{"formula": "trigonal Cd2MgS3", "sg": "#156", "case": "(0001)-plane biaxial strain: -2%", "xc": "r2SCAN", "calculated lowest direct bandgap [eV]": 1.921}